First-principles data

PBEsol0 predicts that a neutral Mg vacancy (V_Mg) (site 2 of 3) in monoclinic Mg₃CdZn₂Se₆ (space group No. 8) (simulation box of 36 atoms) has a computed max. energy gap near E_F of 1.740 eV and a largest on-site spin moment of 0.281 μB.
PBEsol+D3 predicts that AlIn2GaPAs3 (space group Cm) (remark: doubtful: it includes the strain energy of another functional's geometry) has an alloy formation enthalpy from the P3m1 parent compounds In₃GaPAs₃ and Al₃GaPAs₃ of 2.668 meV/atom.
PBEsol gives monoclinic Ba₂InGaO₅ (space group No. 8) a CBM effective mass of 0.32 m₀.
PET-MAD-S 1.6 (machine-learned potential) gives a neutral Au-on-Ru antisite in RuAuZn2 (space group P4/mmm) (32-atom cell, from the pure elements) a defect formation energy of -0.03 eV.
r²SCAN gives a (101) film of SrNi4Sn2 (about 8 Å thick) a workfunction of 3.63 eV.
vdW-DF-C09 gives tetragonal LaRh₂SbAs(100) (space group No. 129) (slab thickness = 8.8 Å) a DOS within ~0.2 eV of E_F of 0.601 states/eV per atom.
r²SCAN predicts that rhombohedral RbAlSbH(112̄0) (space group No. 160) (slab thickness = 13.1 Å) has a surface energy of 0.40 J/m².
r²SCAN gives trigonal MgCuAs(112̄0) (space group No. 156) (slab thickness = 8.2 Å) a surface energy of 0.85 J/m².
PBEsol gives a neutral Pt vacancy (V_Pt) (site 2 of 7) in orthorhombic Rh₃Pt₁₃ (space group No. 38) (Rh-rich limit, 32-atom supercell) a defect formation energy of 1.16 eV.
rVV10 gives a neutral Sn vacancy (site 2 of 2) in TaSn4Se10 (space group P-3m1) (45-atom cell) (remark: doubtful: the cells may differ in a second way, such as a distortion that only some of them made, so their differences needn't come from the stated change) a DOS within ~0.4 eV of E_F of 0.246 states/eV per atom.
r²SCAN+rVV10 predicts that Ir substituting for Co (Ir_Co) in rhombohedral CoPdGe₄ (space group No. 166) (1 out of 4) has a substitutional energy of -0.42 eV.
r²SCAN gives orthorhombic ordered Hf₀.₆Ti₀.₄C(010) (space group No. 71) (slab thickness = 4.5 Å) a DOS within ~0.2 eV of E_F of 0.188 states/eV per atom.
HSE06 predicts that Se substituting for O in RbAgO2 (space group C2/c) (1 in 16) has a computed max. energy gap near E_F of 2.491 eV and a computed occupied-unoccupied gap of 2.491 eV.
r²SCAN gives monoclinic NbZn₇Se₈ (space group No. 8) (two dopants in close proximity) (remark: doubtful) a largest on-site spin moment of 1.982 μB and a pair association energy (negative favors association) of -0.854 eV.
r²SCAN predicts that orthorhombic MnCo₅Ga₆(001) (space group No. 71) (slab thickness = 12.0 Å) has a workfunction of 4.61 eV.
SG4 gives orthorhombic Sc₅Te₂ (space group No. 63) a DOS within ~0.4 eV of E_F of 1.052 states/eV per atom.
HSE06+D3(BJ) predicts that a sheet of Zr2Pt3Se10 (space group C2/m) (1 layer) has an EA of 4.41 eV.
PET-OMat-S (machine-learned potential) gives Au substituting for Pt (Au_Pt) in cubic PtGaGe (space group No. 216) (1 out of 8) a substitutional energy of 1.07 eV.
LDA gives tetragonal UAsTe(100) (space group No. 129) (slab thickness = 4.1 Å) a surface energy of 0.92 J/m².
LDA predicts that tetragonal Hg₂SiS₄(101) (space group No. 121) (slab thickness = 10.1 Å) has a valence band maximum below the vacuum level of 6.26 eV.
TM predicts that Hf3Zr2S9Te (space group Cm) (remark: doubtful: it includes the strain energy of another functional's geometry) has a formation energy from the elements of -1.58 eV per atom.
LDA gives monoclinic NaLiZnO₂(100) (space group No. 12) (slab thickness = 10.5 Å) a valence band maximum below the vacuum level of 4.31 eV.
PBEsol gives orthorhombic CaYAgTe₃ (space group No. 63) a directional harmonic mean hole mass ⟨1/m_h*⟩⁻¹ of 0.367 m₀ and a highest phonon frequency at q = 0 for the cell used in the calculation of 177.8 cm-1.
PET-OMat-S (machine-learned potential) predicts that a neutral Bi vacancy (V_Bi) in tetragonal BaPd₄Bi₂ (space group No. 136) (28-atom simulation cell, with respect to the elemental phases) has a defect formation energy of 1.25 eV.